Q: What does detailed balance with unit sticking on optB88-vdW//rev-vdW-DF2 give for Cu(hfac)(cod) adsorbed on Cu(111) (cod: 1,5-cyclooctadiene, hfac: hexafluoroacetylacetonate) (remark: the same calculation in rev-vdW-DF2 missed its lab check on binding energies; some starts fell apart, so it may be short-lived)?
A: The log10 k_des (s⁻¹) at 200 °C is 4.1, the log10 k_des (s⁻¹) at 300 °C is 6.5 and the log10 k_des (s⁻¹) at 400 °C is 8.1.

Task: estimate the r²SCAN result for P on Si's site next to S on O's site in α-quartz SiO2 [P3221] (charge -1, C1 symmetry, local vibrational mode: the highest of 2 found about its light atoms, mostly of atoms other than the defect's P, in a phonon gap) (remark: further local modes may be missing).
Answer: fractional contribution to the kinetic energy of the mode from one oxygen atom located 1.65 Å from the defect phosphorus 0.35, fractional contribution to the kinetic energy of the mode from one oxygen atom located 1.64 Å from the defect phosphorus 0.31, mode kinetic energy fraction on the larger contributor of 2 nearby Si atoms 0.13, mode kinetic energy fraction on the smaller contributor of 2 nearby Si atoms 0.10 and proportion of the vibrational mode's kinetic energy localised on the phosphorus of the defect 0.02

Task: estimate the DD-RSH-CAM result for Ir on W's site in 2H-WSe2 [P63/mmc].
Answer: zero-phonon line for electron capture in charge state +1 0.88 eV, d_FC (electron capture, initial charge state +1) 0.08 eV, average phonon energy for electron capture in charge state +1 19 meV, lower limit of the Huang-Rhys parameter for electron capture at q = +1 4.4, classical ΔE_b for nonradiative electron capture at charge +1 1.88 eV and emission peak energy for radiative electron capture in charge state +1 0.80 eV

Q: What does CCSD(T)//ωB97X-D3(BJ) give for gaseous PH2(OEt) (name: ethoxyphosphine) (remark: not checked against measurements)?
A: The vertical ionisation energy (VIE) is 9.92 eV and the adiabatic IE is 8.78 eV.

Task: estimate the RPBE result for an ordered alloy formed by replacing 1 out of every 2 Ge atoms with Sn in Ge [Fd-3m] (cell formula GeSn, SG F-43m, charge 0, shear plane (111), shear direction [11-2], other σ_ij = 0).
Answer: Cauchy shear stress at 21% shear strain 3.22 GPa, Cauchy shear stress at 24.5% shear strain 3.22 GPa, Cauchy shear stress at 28% shear strain 3.19 GPa and Cauchy shear stress at 31.5% shear strain 3.12 GPa

Task: estimate the optB88-vdW//rev-vdW-DF2 result for Cl–H bond scission in adsorbed HCl to give adatoms on nitrogen-precovered Mo(110) (8.0 N atoms/nm²) (lateral cell area: 1.12 nm²) (remark: the same calculation in rev-vdW-DF2 missed its lab check on clean surfaces' barriers; an adsorbed state may be short-lived).
Answer: transition-state energy relative to the adsorbed reactant 0.66 eV

Q: What does RPBE on rescaled r2SCAN geometries give for an isolated 3.11 nm thick (111) slab of Ir [Fm-3m] (14 atomic layers thick, top surface covered by an ordered hydrogen overlayer at 7.8 atoms nm⁻²) (remark: this method missed its lab check on elements' work functions)?
A: The work function Φ averaged over both faces is 5.34 eV.

Q: What does HSE give for an Al vacancy (VAl) in w-AlN (lowest-energy structure taken separately for each charge) (remark: not checked against measurements)?
A: The formation energy relative to the unstrained crystal at -1.5% hydrostatic volume strain, charge -2, Fermi energy at the valence band edge is 104 meV, the formation energy relative to the unstrained crystal at +1.5% hydrostatic volume strain, charge -2, Fermi energy at the valence band edge is -119 meV, the ΔE_form (-2% biaxial strain, (001) plane, q = -2, E_F at VBM) is 551 meV, the ΔE_form (+2% biaxial strain, (001) plane, q = -2, E_F at VBM) is -732 meV, the E_form(ε = -1%) − E_form(ε = 0), uniaxial σ ∥ [100], q = -2, E_F = E_V, lowest-energy orientation is 105 meV and the E_form(ε = +1%) − E_form(ε = 0), uniaxial σ ∥ [100], q = -2, E_F = E_V, lowest-energy orientation is -146 meV.

Q: What does r2SCAN+rVV10 give for antimony cluster (n = 5) on a bare TiN(100) substrate (before reaction with the surface) (remark: this method missed its lab check)?
A: The energy of the heaped or upright form less the flat-lying form is 0.54 eV.

Task: estimate the TASK on r2SCAN geometries result for β-Ga2O3:Ce (C2/m) with [Ce] = 1.6×10²¹ cm⁻³ (4.17% of the Ga sites) (neutral dopants periodically arranged on C_s sites with 6-fold oxygen coordination, undoped lattice constants from r2SCAN, SOC omitted) (remark: the same calculation in HSE06 missed its lab check; dopant states pin the Fermi level, so the carrier count is an estimate).
Answer: m_opt,a of the pristine host under rigid-band electron doping to the same carrier concentration 0.351 m_e, conductivity effective mass along b for the undoped host with rigid bands filled to the same electron concentration 0.342 m_e and optical effective mass perpendicular to the ab plane of the undoped host in the rigid-band approximation at the same electron concentration 0.331 m_e

Task: estimate the ωB97M-V//ωB97X-D3(BJ) result for the gas-phase dissociative ionization e⁻ + TaF2Cl3 → TaF2Cl2 + Cl⁺ + 2 e⁻ (remark: not checked against measurements).
Answer: thermodynamic energy threshold E_thr at 0 K 16.92 eV

Task: estimate the r2SCAN ΔSCF on HSE06 geometries result for a Ga atom (bonded to 4 N at 1.95 to 1.96 Å; 1.0 Å into the GaN from the interface at the Ga face (0001) of GaN) in a stack of pseudomorphic Al0.25Ga0.75N on GaN(0001) (remark: atoms' shifts narrowly missed their lab check; one small model of the interface; the alloy is an ordered stand-in).
Answer: Ga 2p CLS vs. mean BE inside GaN 0.06 eV

Q: What does ωB97X-D3(BJ) give for gaseous NClBr2 (name: dibromochloroamine)?
A: The harmonic frequency 1 of 6 (lowest to highest) is 178 1/cm, the harmonic frequency 2 of 6 (lowest to highest) is 214 1/cm, the harmonic frequency 3 of 6 (lowest to highest) is 291 1/cm, the harmonic frequency 4 of 6 (lowest to highest) is 487 1/cm, the harmonic frequency 5 of 6 (lowest to highest) is 699 1/cm and the harmonic frequency 6 of 6 (lowest to highest) is 744 1/cm.

Task: estimate the LAK ΔSCF on r2SCAN geometries result for an In atom (neighbours O at 2.06, 2.16, 2.16, 2.18 and 2.28 Å; nearest metal Ga at 3.16 Å; 2.3 Å from the defect) at an O vacancy (charge +2; the missing O was bonded to 2 In, 1 Ga and 1 Zn; nearest metals In at 2.1 Å, In at 2.3 Å, Ga at 2.4 Å, Zn at 2.9 Å and Ga at 3.3 Å) in amorphous mixed oxide of indium, gallium and zinc in the atomic proportions 3:1:2 (remark: not checked against measurements; a learned potential made the glass; includes a lasting rearrangement of the glass; without the cell's charged background, about 0.2 eV higher per unit of positive charge).
Answer: In 3d binding energy relative to the average for indium in the defect-free film 0.33 eV

Task: estimate the r²SCAN result for an O atom (neighbours Ga at 1.88 Å (which has 4 O), Zn at 1.95 Å (4 O), Zn at 2.07 Å (4 O), Zn at 2.26 Å (5 O); H at 2.26 Å; 2.26 Å from the defect) at interstitial H (charge 0; as H on metal; nearest metals Zn at 1.8 Å, Ga at 2.6 Å, Ga at 2.7 Å, Ga at 2.9 Å and Zn at 3.1 Å) in amorphous mixed oxide of indium, gallium and zinc in the atomic proportions 2:3:1 (remark: a learned potential made the glass; this form is never the stable one in HSE06).
Answer: ¹⁷O isotropic hyperfine coupling constant -53.0 MHz, principal value of A(¹⁷O) with the smallest magnitude -29.0 MHz, intermediate-magnitude principal component of the oxygen-17 hyperfine interaction -29.0 MHz and largest-magnitude principal component of the oxygen-17 hyperfine interaction -101 MHz

Task: estimate the PBE0-D3(BJ) result for the gas-phase reaction SiH3(NHMe) → SiH2 + MeNH2 (remark: not checked against measurements).
Answer: heat of reaction at 298 K (ΔH, negative if exothermic) 280.8 kJ mol⁻¹ and molar reaction entropy Δ_rS_m at 298 K and 1 bar 142 J/(mol K)

Q: What does PBEsol at r2SCAN's lattice give for a Si–Al defect pair (SiN–AlSi) in β-Si3N4 (charge +2, C1 symmetry, local vibrational mode: the highest of 3, mostly of atoms other than the defect's Al, in a phonon gap) (remark: its lab check passed, but had no case like this)?
A: The harm. freq. is 803 1/cm.

Task: estimate the rev-vdW-DF2//r2SCAN+rVV10 result for an inhibitor layer of trimethoxy(phenyl)silane (bound by SiPh(OMe)3 + H* → SiC8H11O2* + CH4O) on amorphous Al2O3 with 7.2 OH per nm² (1.11 nm² cell) (remark: r2SCAN+rVV10 missed its lab check on layers' densities and losses; one patch of a glass that a learned potential made; sensitive to the site; the full layer is bonded otherwise than a lone molecule; the slab has a lower form).
Answer: saturated surface coverage, with filling stopped when sites run out or the energy gain per further molecule is more than 1.2 eV below that of the first 2.7 molecules per nm²

Q: What does LDA give for anatase TiO2 with 3 Ti replaced by Hf in a supercell of 8 formula units (single SQS, relaxed to zero stress) (remark: the same calculation in r2SCAN+rVV10 missed its lab check; these methods wrongly put other TiO2 phases below rutile)?
A: The energy difference ΔE relative to the rutile structure is -38.4 meV per formula unit.

Task: estimate the harmonic transition-state theory on optB88-vdW//rev-vdW-DF2 result for the step Si3H8* + F* → SiH3SiH2SiH2* + HF* on the Ru/Si-terminated (110) facet of RuSi in the CsCl structure (remark: the same calculation in rev-vdW-DF2 missed its lab check on barriers; an adsorbate has partly split; a lower minimum lies just before the saddle).
Answer: log10 of the forward rate constant in s⁻¹ at 200 °C, per site at unit coverages -2.2, log10 of the forward rate constant in s⁻¹ at 300 °C, per site at unit coverages 0.5 and log10 of the forward rate constant in s⁻¹ at 400 °C, per site at unit coverages 2.3

Task: estimate the ωB97M-V//ωB97X-D3(BJ) result for the gas-phase dissociation MeC≡CMe → CH3CCCH2 + H (parent molecule: 2-butyne) (remark: not checked against measurements).
Answer: bond dissociation energy D_0 3.81 eV

Q: What does HSE06 ΔSCF on r2SCAN+rVV10 geometries give for a Cl atom (in Cl3Hf; bonded to Hf; one of 3 alike) of the adsorbed product of the step O-H* + HfCl4 → O-HfCl3* + HCl on Si(100)-(2×1) with every dimer capped by one OH and one H, the OH groups aligned on one side of the row (0.85 nm⁻² coverage) (remark: not checked against measurements; the product may have lower forms)?
A: The ΔBE(Cl 2p3/2) vs. Cl bonded to Hf in HfCl4(g) is -2.52 eV.

Q: What does detailed balance with unit sticking on r2SCAN+rVV10//rev-vdW-DF2 give for Al(C2H5)2Cp adsorbed on Al/Ni-terminated NiAl(110) (remark: the same calculation in rev-vdW-DF2 missed its lab check on binding energies; some starts fell apart, so it may be short-lived)?
A: The log10 k_des (s⁻¹) at 200 °C is 1.2, the log10 k_des (s⁻¹) at 300 °C is 4.3 and the log10 k_des (s⁻¹) at 400 °C is 6.5.

Q: What does r²SCAN give for a Zn atom (bonded to 4 O; 2.46 Å from the defect) at interstitial H (charge -1; as H on metal; nearest metals Zn at 1.6 Å, Zn at 1.8 Å, Zn at 1.8 Å, Zn at 2.5 Å and Zn at 3.3 Å) in amorphous indium zinc oxide with an atomic In:Zn ratio of 1:3 (remark: such values missed their lab check; a learned potential made the glass; usually not the lowest form at this charge)?
A: The ⁶⁷Zn quadrupolar coupling constant C_Q is -12.1 MHz and the electric field gradient asymmetry parameter is 0.66.